Calculated properties

[HSE06] Sc2InAl3N6 (Pmm2), P substituting for N (next to 4 Al and 2 In), 1 in 24 (remark: doubtful: it includes the strain energy of another functional's geometry): substitution energy = 3.6 eV
[r2SCAN] CsBF4 (Pnma), Ra substituting for Cs, 1 in 4: substitution energy = 1.4 eV
[MS0] Ni₂ZrHfGe₄ (P4mm, #99), Y substituting for Zr, 1 in 4 (remark: doubtful: it includes the strain energy of another functional's geometry): substitution energy = 0.2 eV
[PET-MAD-S 1.6 (machine-learned potential)] SnGe₃Se₃Te (R3m, #160), Ga substituting for Sn, 1 in 4: substitution energy = 0.0 eV
[vdW-DF-C09] stannite CdCu₂GeSe₄, Hg substituting for Cd, 1 in 5 (remark: doubtful: it includes the strain energy of another functional's geometry): substitution energy = 0.5 eV
[r2SCAN] Hg2Zn3Se4Te (Cm), Al substituting for Hg (site 2 of 2), 1 in 6 (remark: doubtful): substitution energy = -1.1 eV
[PET-OMAD-S (machine-learned potential)] Sr3Ag2Zn2P4 (P-3m1), As substituting for P (3-fold site), 1 in 12: substitution energy = 0.1 eV
[PET-OMAD-S (machine-learned potential)] Ge2Bi2Te5 (P1), As substituting for Te (site 10 of 10), 1 in 20: substitution energy = 0.5 eV
[PET-OMat-S (machine-learned potential)] Cr₅B₂P (Fmmm, #69), Mo substituting for Cr (9-fold site), 1 in 20: substitution energy = 0.2 eV
[r2SCAN] BiInNi₂ (P6̄m2, #187), Sn substituting for Bi (site 1 of 2), 1 in 9: substitution energy = -0.6 eV
[HSE06] CdNi₄Yb (F4̄3m, #216), Cu substituting for Ni, 1 in 16 (remark: doubtful: it includes the strain energy of another functional's geometry): substitution energy = -0.2 eV
[PET-OMAD-S (machine-learned potential)] ScRh2PtB (P2/m), Zn substituting for Pt, 1 in 6: substitution energy = 1.4 eV
[PBEsol] Ga₂InAsSb₂ (P3m1, #156), Si substituting for Ga (site 2 of 4), 1 in 12 (remark: doubtful): substitution energy = 1.1 eV
[r²SCAN+SOC] Sn₂InAg₅Au₄ (P3m1, #156), Zn substituting for Sn (site 1 of 2), 1 in 8 (remark: doubtful: it includes the strain energy of another functional's geometry): substitution energy = -0.8 eV
[r²SCAN+rVV10] MgTaPd6 (P4/mmm), In substituting for Mg, 1 in 4: substitution energy = -0.2 eV
[r²SCAN+rVV10] 6H-FeBaO₃ (P6₃/mmc, #194), Ir substituting for Fe (site 1 of 2), 1 in 6 (remark: doubtful: it includes the strain energy of another functional's geometry): substitution energy = 2.4 eV
[HSE06] CdHgSeTe (P-4m2), S substituting for Te (next to 4 Hg), 1 in 8: substitution energy = 0.1 eV
[BEEF-vdW] AlGa₅As₂Sb₄ (Pmm2, #25), Sn substituting for Sb (site 4 of 4), 1 in 8 (remark: doubtful): substitution energy = 0.8 eV
[r2SCAN] TaTiSr₂O₆ (Fm3̄m, #225), Sc substituting for Sr, 1 in 8 (remark: doubtful: the cell's symmetry or starting geometry may have kept it from a lower structure): substitution energy = 3.2 eV
[LDA] NbAs₂ (C2/m, #12), Zn substituting for As (8-fold site), 1 in 24 (remark: doubtful: it includes the strain energy of another functional's geometry): substitution energy = 2.2 eV
[BEEF-vdW] NiPt₃Ti₄Ge₄ (P4̄m2, #115), Sb substituting for Ge (4-fold site), 1 in 16 (remark: doubtful: it includes the strain energy of another functional's geometry): substitution energy = 0.7 eV
[SevenNet-l3i5 (machine-learned potential)] 2H-ZnS, Ta substituting for Zn, 1 in 18: substitution energy = 1.7 eV
[SevenNet-l3i5 (machine-learned potential)] fergusonite LaNbO4 (C2/c), Ge substituting for Nb, 1 in 4 (remark: doubtful): substitution energy = 4.9 eV
[r2SCAN] CoLa₂MgC (P4/mmm, #123), Al substituting for Co, 1 in 6: substitution energy = -0.2 eV
[r²SCAN+D3(BJ)] TaHf₂TiSe₈ (P2/m, #10), Nb substituting for Hf (site 1 of 2), 1 in 4: substitution energy = 1.9 eV
[OFR2] IrRuSrSi₂ (I4̄m2, #119), Pt substituting for Ru, 1 in 5 (remark: doubtful: it includes the strain energy of another functional's geometry): substitution energy = -0.6 eV
[LDA] BiSc₅Te₄ (C2/m, #12), Se substituting for Te (site 1 of 2), 1 in 12 (remark: doubtful: it includes the strain energy of another functional's geometry): substitution energy = -1.1 eV
[SCAN+rVV10] GaInSb₂ (Pm, #6), S substituting for Sb (site 5 of 6), 1 in 12 (remark: doubtful: it includes the strain energy of another functional's geometry): substitution energy = -0.6 eV
[MS-PBEl] rock salt TaC (Fm3̄m, #225), In substituting for Ta, 1 in 27 (remark: doubtful: it includes the strain energy of another functional's geometry): substitution energy = 4.9 eV
[MS-PBEl] In₂ZnZr₃ (P4/mmm, #123), Ag substituting for In, 1 in 18 (remark: doubtful: it includes the strain energy of another functional's geometry): substitution energy = 0.6 eV
[r²SCAN+D3(BJ)] NbSrNO₂ (Ima2, #46), S substituting for N, 1 in 6: substitution energy = 0.7 eV
[HSE06] ZrP2O7 (Pnnm), Si substituting for P, 1 in 8: substitution energy = 1.5 eV